wurtzite ZnO (10-10) slab model (space group P63mc, 6 cation layers, no substrate), double-sided adsorption, 2 H2O per side per (2×1) cell of 34 Å² by r2SCAN+rVV10 (remark: not checked against measurements) -> polar displacement at the film center normalized to the bulk value (along the bulk polar direction) 100 %, modulus of the in-plane polar displacement uIP (cations relative to anions, slab centre) 0.624 Å, magnitude of the out-of-plane cation–anion polar displacement at the film center 0.000 Å
gas-phase bond cleavage in SFBr⁻ yielding SF + Br⁻ by ωB97M-V//ωB97X-D3(BJ) (remark: not checked against measurements) -> energy change on dissociation at 0 K 0.89 eV
Ru at the Σ5 (210)[001] symmetric tilt grain boundary in fcc Cu, one solute atom per 0.86 nm² by PBEsol (remark: only its sign in r2SCAN was checked against measurements) -> solute-induced change in the work of separation per solute atom in the Rice-Wang model, lowest-energy site on either fracture surface (negative = embrittling) -0.04 eV
titanium trialuminide [I4/mmm], substitutional nickel on the aluminum site (Ni_{Al}), 4d Wyckoff site of Al, TiAl3 structure type, Pearson symbol tI8 by RPBE + defect scattering theory (remark: not checked against measurements) -> Δρ0,avg/c in the dilute limit 17.3 μΩ cm per at.%
the reaction SiF3* → SiF2* + F* on Ir(211) by RPBE//rev-vdW-DF2 -> forward barrier Ea,fwd, referenced to the adsorbed reactant 1.26 eV
one Cl atom replacing one O atom in amorphous In-Ga oxide (In:Ga atomic ratio 1:1) by HSE06 (remark: a learned potential made the glass; not checked against measurements) -> site-to-site standard deviation of the oxygen vacancy filling energy (from ½Cl2, charge +2 → +1, EF at the conduction band minimum) 0.70 eV
quartz (silica) [P3221], substitutional magnesium on the silicon site (Mg_{Si}), charge -2, atom: O with 1 Si at 1.55 Å and 1 Mg at 1.90 Å, 1.9 Å from the defect by r²SCAN -> QTAIM atomic charge of O in the ground state -1.58 e, Δq_Bader(O) relative to the pristine bulk 0.04 e
gas-phase reaction AlH3(NMe3) + HF → AlH2F(NMe3) + H2 by CCSD(T)//PBE0-D3(BJ) -> reaction enthalpy ΔHr at T = 298 K -184.9 kJ mol⁻¹